First-principles data

Q: What does HSE06//r²SCAN+rVV10 give for the reaction OH(surface) + HCl(g) → Cl(surface) + H2O(g) on hydroxylated α-Al2O3(0001) with 15.3 bridging OH/nm², after substitution of 0.7 OH/nm² by Cl (1.37 nm² supercell) (remark: not checked against measurements)?
A: The mean reaction energy (from zero up to this coverage) is 0.32 eV.

Task: estimate the rev-vdW-DF2//r²SCAN+rVV10 result for the reaction 1/2 N2(g) → N(surface) on Mo(100) slab, initially bare, with N surface coverage of 7.6 atoms per square nanometre (0.79 nm² supercell) (remark: r2SCAN+rVV10 missed its lab check; r2SCAN+rVV10's magnetism here may be an artefact).
Answer: mean reaction energy (from zero up to this coverage) -2.10 eV and mean reaction energy (from 5.1 per nm² up to this coverage) -1.15 eV

Task: estimate the r²SCAN+rVV10 result for the reaction O(surface) + Br2(g) → 2 Br(surface) + 1/2 O2(g) on initially bare amorphous InGaZnO4, after replacing 6.0 O per nm² by 2 Br each (1.16 nm² cell) (remark: not checked against measurements; a rebuilt layer, which a real surface needn't reach; one patch of a glass that a learned potential made).
Answer: mean reaction energy (from zero up to this coverage) -0.86 eV

Q: What does RPBE//r²SCAN+rVV10 give for the reaction F(g) → F(surface) on TiN(111), with a full layer of O in the places of the next N, after adsorbing 6.5 F per nm² (0.93 nm² supercell) (remark: not checked against measurements; a rebuilt layer, which a real surface needn't reach)?
A: The mean reaction energy (from zero up to this coverage) is -4.43 eV.

Task: estimate the r²SCAN+rVV10 result for the reaction HF(g) → HF(surface, split or whole) on amorphous Si3N4 with NH2 and NH (rearranged, 1.7 HF adsorbed per nm²) (1.16 nm² supercell) (remark: not checked against measurements; a rebuilt layer, which a real surface needn't reach; its edge-sharing tetrahedra may be unusually reactive; one patch of a glass that a learned potential made).
Answer: mean reaction energy (from zero up to this coverage) -2.76 eV and mean reaction energy (from 0.9 per nm² up to this coverage) -2.62 eV

Q: What does r²SCAN+rVV10 give for the reaction HCl(g) → Cl(surface) + 1/2 H2(g) on Cu(111) slab, initially bare, with Cl surface coverage of 6.1 atoms per square nanometre (0.66 nm² supercell) (remark: this method missed its lab check)?
A: The mean reaction energy (from zero up to this coverage) is -1.38 eV.

Task: estimate the RPBE//r²SCAN+rVV10 result for the reaction H2S(g) → S(surface) + H2(g) on Ni(111) slab, initially bare, with S surface coverage of 4.8 atoms per square nanometre (0.62 nm² supercell) (remark: r2SCAN+rVV10 missed its lab check; its electronic state is in doubt).
Answer: mean reaction energy (from zero up to this coverage) -1.44 eV

Task: estimate the HSE06//r²SCAN+rVV10 result for the reaction HCl(g) → Cl(surface) + 1/2 H2(g) on InP(110) slab, initially bare, with Cl surface coverage of 1.4 atoms per square nanometre (1.47 nm² supercell) (remark: r2SCAN+rVV10 missed its lab check on metals).
Answer: mean reaction energy (from zero up to this coverage) -0.51 eV

Task: estimate the RPBE//r²SCAN+rVV10 result for the reaction F(g) → F(surface) on Al(111) slab, initially bare, with F surface coverage of 4.8 atoms per square nanometre (0.83 nm² supercell) (remark: r2SCAN+rVV10 missed its lab check; a rebuilt layer, which a real surface needn't reach).
Answer: mean reaction energy (from zero up to this coverage) -5.04 eV

Q: What does RPBE//r²SCAN+rVV10 give for the reaction 1/2 Cl2(g) → Cl(surface) on Pd(110) slab, initially bare, with Cl surface coverage of 14.0 atoms per square nanometre (0.86 nm² supercell) (remark: r2SCAN+rVV10 missed its lab check; a rebuilt layer, which a real surface needn't reach; its electronic state is in doubt; r2SCAN+rVV10's magnetism here may be an artefact)?
A: The mean reaction energy (from zero up to this coverage) is -0.89 eV and the mean reaction energy (from 9.3 per nm² up to this coverage) is -0.64 eV.

Q: What does RPA@PBEsol//r²SCAN+rVV10 give for the reaction HCl(g) → HCl(surface, split or whole) on HCl-adsorbed bixbyite Y2O3(111) (4.6 HCl/nm², initially bare) (1.94 nm² supercell) (remark: not checked against measurements; a rebuilt layer, which a real surface needn't reach)?
A: The mean reaction energy (from zero up to this coverage) is -2.40 eV.

Q: What does r²SCAN+rVV10 give for the reaction 1/2 Br2(g) → Br(surface) on Ir(111) slab, initially bare, with Br surface coverage of 3.9 atoms per square nanometre (0.76 nm² supercell) (remark: this method missed its lab check)?
A: The mean reaction energy (from zero up to this coverage) is -2.02 eV and the mean reaction energy (from 1.3 per nm² up to this coverage) is -1.98 eV.

Task: estimate the RPBE//r²SCAN+rVV10 result for the reaction OH(surface) + HCl(g) → Cl(surface) + H2O(g) on hydroxylated β-Ga2O3(010) slab with initial terminal and bridging OH densities of 5.8 and 5.8 nm⁻², respectively, and Cl in place of 5.8 OH per nm² (1.37 nm² supercell) (remark: not checked against measurements).
Answer: mean reaction energy (from zero up to this coverage) -0.29 eV and mean reaction energy (from 2.9 per nm² up to this coverage) -0.07 eV

Q: What does rev-vdW-DF2//r²SCAN+rVV10 give for the reaction O(surface) + Cl2(g) → 2 Cl(surface) + 1/2 O2(g) on initially bare monoclinic ZrO2(-111), after replacing 3.0 O per nm² by 2 Cl each (1.33 nm² cell) (remark: not checked against measurements)?
A: The mean reaction energy (from zero up to this coverage) is -0.89 eV.

Task: estimate the (RPA+rSE)@PBEsol//r²SCAN+rVV10 result for the reaction HCl(g) → HCl(surface, split or whole) on Si(111), each top Si atom capped by one H, after adsorption of 2.6 HCl nm⁻² (1.15 nm² supercell) (remark: r2SCAN+rVV10 missed its lab check on metals; a rebuilt layer, which a real surface needn't reach).
Answer: mean reaction energy (from zero up to this coverage) -0.62 eV

Task: estimate the RPBE//r²SCAN+rVV10 result for the reaction O(surface) + 1/2 S2(g) → S(surface) + 1/2 O2(g) on initially bare anatase TiO2(101), after replacing 3.4 O per nm² by S (1.16 nm² supercell) (remark: not checked against measurements).
Answer: mean reaction energy (from zero up to this coverage) 1.98 eV

Task: estimate the RPBE//r²SCAN+rVV10 result for the reaction H(surface) + 1/2 I2(g) → I(surface) + 1/2 H2(g) on Ge(111):H (one H per top Ge atom) after 7.2 nm⁻² of the H is displaced by I (1.25 nm² supercell) (remark: r2SCAN+rVV10 missed its lab check on metals).
Answer: mean reaction energy (from zero up to this coverage) -0.42 eV

Q: What does RPBE//r²SCAN+rVV10 give for the reaction NH2(surface) + 1/2 F2(g) → F(surface) + 1/2 N2(g) + H2(g) on AlN(0001) with 75% of the surface Al atoms terminated by NH2 and 25% by NH3, after replacement of 9.0 NH2/nm² with F (1.00 nm² supercell) (remark: not checked against measurements; the polar slab has an unscreened field)?
A: The mean reaction energy (from zero up to this coverage) is -3.47 eV.

Task: estimate the rev-vdW-DF2//r²SCAN+rVV10 result for the reaction O(surface) + 2 HCl(g) → 2 Cl(surface) + H2O(g) on initially pristine wurtzite-phase ZnO (10-10) after 1 O → 2 Cl exchange at 6.0 O per nm² (1.34 nm² supercell) (remark: not checked against measurements).
Answer: mean reaction energy (from zero up to this coverage) -2.11 eV and mean reaction energy (from 4.5 per nm² up to this coverage) -2.00 eV

Task: estimate the rev-vdW-DF2//r²SCAN+rVV10 result for the reaction O(surface) + 2 HF(g) → 2 F(surface) + H2O(g) on (111)-oriented bixbyite In2O3 with 1.7 oxygen atoms per nm² of its clean surface exchanged for fluorine at 2 F per O (1.78 nm² supercell) (remark: not checked against measurements).
Answer: mean reaction energy (from zero up to this coverage) -1.92 eV and mean reaction energy (from 0.6 per nm² up to this coverage) -1.89 eV

Task: estimate the rev-vdW-DF2//r²SCAN+rVV10 result for the reaction 1/2 H2(g) → H(surface) on Pt(111) slab, initially bare, with H surface coverage of 5.0 atoms per square nanometre (0.80 nm² supercell) (remark: r2SCAN+rVV10 missed its lab check; r2SCAN+rVV10's magnetism here may be an artefact).
Answer: mean reaction energy (from zero up to this coverage) -0.46 eV and mean reaction energy (from 3.7 per nm² up to this coverage) -0.41 eV

Task: estimate the HSE06//r²SCAN+rVV10 result for the reaction O(g) → O(surface) on dimerized Si0.5Ge0.5(100) (2×1) with one H at each end of every dimer, after O adsorption at an areal density of 19.6 atoms per nm² (1.23 nm² supercell) (remark: r2SCAN+rVV10 missed its lab check on metals; a rebuilt layer, which a real surface needn't reach; one random arrangement of the alloy).
Answer: mean reaction energy (from zero up to this coverage) -6.29 eV

Q: What does HSE06//r²SCAN+rVV10 give for the reaction H(g) → H(surface) on H-adsorbed monolayer MoS2 at a coverage of 5.7 H nm⁻² (1.40 nm² supercell) (remark: not checked against measurements; this coverage is unstable against its neighbours, or a lower structure was missed)?
A: The mean reaction energy (from zero up to this coverage) is -0.89 eV.

Q: What does RPBE//r²SCAN+rVV10 give for the reaction OH(surface) + HF(g) → F(surface) + H2O(g) on hydroxylated rutile SnO2(110), with 4.7 terminal OH and 4.7 bridging OH per nm², after replacing 2.3 OH per nm² by F (1.29 nm² supercell) (remark: not checked against measurements; sensitive to the slab's thickness)?
A: The mean reaction energy (from zero up to this coverage) is -0.31 eV and the mean reaction energy (from 0.8 per nm² up to this coverage) is -0.32 eV.

Task: estimate the RPBE//r²SCAN+rVV10 result for the reaction Br(g) → Br(surface) on Br/NiSi(010) (coverage 7.1 atoms nm⁻², clean starting surface, Pnma cell with b shortest) (1.13 nm² supercell) (remark: not checked against measurements; a rebuilt layer, which a real surface needn't reach; the starting surface has a lower form).
Answer: mean reaction energy (from zero up to this coverage) -2.28 eV

Task: estimate the rev-vdW-DF2//r²SCAN+rVV10 result for the reaction OH(surface) + HF(g) → F(surface) + H2O(g) on GaN(0001), with OH on three in four of the top Ga atoms and H2O on the rest, after replacing 5.7 OH per nm² by F (1.05 nm² cell) (remark: not checked against measurements; the polar slab has an unscreened field; the starting surface has a lower form).
Answer: mean reaction energy (from zero up to this coverage) -0.23 eV and mean reaction energy (from 2.9 per nm² up to this coverage) -0.18 eV

Task: estimate the rev-vdW-DF2//r²SCAN+rVV10 result for the reaction O(surface) + 2 HF(g) → 2 F(surface) + H2O(g) on restructured a-HfO2 with F after substituting 2 F for each of 0.8 O atoms per nm² (1.20 nm² supercell) (remark: not checked against measurements; one patch of a glass that a learned potential made).
Answer: mean reaction energy (from zero up to this coverage) -1.29 eV

Task: estimate the rev-vdW-DF2//r²SCAN+rVV10 result for the reaction F(g) → F(surface) on Ru(0001) slab, initially bare, with F surface coverage of 11.9 atoms per square nanometre (0.76 nm² supercell) (remark: r2SCAN+rVV10 missed its lab check).
Answer: mean reaction energy (from zero up to this coverage) -4.10 eV